Crystal, Case, Method, Remark, Result
β-Si3N4(10-10) with 4.5 NH2 and 4.5 NH per nm², "reaction N-H* + HfCl4 → N-HfCl3* + HCl (first ligand exchange), 1.32 nm² cell", ωB97M-V//r²SCAN+rVV10, not checked against measurements, "adsorption energy before reaction (negative if bound) -2.27 eV; reaction energy (from the separated reactants to the separated products) -0.64 eV; reaction energy (from the separated reactants to the separated products, at the best site found) -0.87 eV; reaction energy (from the separated reactants to the adsorbed products, before desorption) -2.01 eV; desorption energy of the gaseous product 1.37 eV"
"H-covered Si(001)-2×1, strained by +3.0% in its plane", "reaction SiCl2(g) + H* → SiHCl2* (insertion in a surface bond) at a surface Si atom, 2.51 nm² cell", RPBE//r²SCAN+rVV10, not checked against measurements, adsorption energy before reaction (negative if bound) 0.21 eV; reaction energy (from the separated reactants to the product) -1.10 eV
hydrogen-terminated Si(001)-2×1 surface, "reaction Si2Cl6(g) + H* → SiCl3* + SiHCl3(g) (exchange with a surface group; the two bonds swap partners) at a surface Ge atom next to Si, lateral cell size 2.36 nm²", r²SCAN+rVV10, not checked against measurements, "adsorption energy before reaction (negative if bound) -0.48 eV; reaction energy (from the separated reactants to the separated products) -0.64 eV; reaction energy (from the separated reactants to the adsorbed products, before desorption) -0.95 eV; desorption energy of the gaseous product 0.31 eV"
hydroxylated α-cristobalite SiO₂(101) with 4.9 single silanols per nm², "reaction O-MoCl4* + BEt3 → O-MoEtCl3* + BEt2Cl (ligand swap with a co-reactant; following O-H* + MoCl5 → O-MoCl4* + HCl; the grafted Mo is bonded to one O of the surface), lateral cell area of 1.63 nm²", HSE06-D3(BJ)//r²SCAN+rVV10 with a ωB97M-V cluster correction, not checked against measurements, "adsorption energy before reaction (negative if bound) -0.44 eV; reaction energy (from the separated reactants to the separated products) -0.30 eV; reaction energy (from the separated reactants to the adsorbed products, before desorption) -0.46 eV; desorption energy of the gaseous product 0.17 eV"
otherwise hydrogen-terminated Si(001) 2x1 surface, "reaction SiH2Cl2(g) → SiH2Cl* + Cl* (dissociative adsorption; SiH2Cl goes to the Si atom and Cl to the Ga atom) at the two atoms of one dimer (bare Si and bare Ga), lateral cell area of 2.36 nm²", RPBE//r²SCAN+rVV10, not checked against measurements, adsorption energy before reaction (negative if bound) 0.10 eV; reaction energy (from the separated reactants to the product) -0.47 eV
(0001)-oriented Ru surface carrying 25% of a monolayer of O in hcp hollows with 2×2 ordering, "reaction SiMe3(NMe2) → SiMe3* + NMe2* (dissociative adsorption), lateral cell area of 1.01 nm²", RPBE//r²SCAN+rVV10, not checked against measurements, "adsorption energy before reaction (negative if bound) 0.19 eV; reaction energy (from the separated reactants to the product) 0.63 eV; reaction energy (from the separated reactants to the product, at the best site found) 0.04 eV"
fluorine-terminated m-HfO₂(-111) with a F surface density of 18.3 nm⁻², "etch step *HfF4 + HCl(g) → *HfF4-Cl + H (on 1 O) (HCl splitting its H-Cl bond), reactant-state bonds at one Hf centre: r(Hf–O) = 1.96/1.98/2.22 Å, r(Hf–F) = 2.01/2.05/2.14/2.34 Å, cell area = 1.31 nm²", rev-vdW-DF2//r²SCAN+rVV10, "not checked against measurements; the surface is metastable, as it has a lower form", adsorption energy before reaction (negative if bound) -0.28 eV; reaction energy (from the separated reactants to the product) 0.90 eV
"Ge(100)-(2×1), with one H on each dimer atom", "reaction Ge-H* + SiMe3(NMe2) → Ge-NMe2* + SiHMe3 (ligand's swap with surface hydrogen), 1.28 nm² cell", ωB97M-V//r²SCAN+rVV10, not checked against measurements, "adsorption energy before reaction (negative if bound) -0.51 eV; reaction energy (from the separated reactants to the separated products) 0.37 eV; reaction energy (from the separated reactants to the adsorbed products, before desorption) -0.01 eV; desorption energy of the gaseous product 0.38 eV"